| crystal | symmetry | case | method | remark | top zone-centre optical mode [1/cm] |
|---|---|---|---|---|---|
| Cs2YbCl4 | I4/mmm | at 4.5 GPa | HSE06 | without LO-TO splitting | 317 |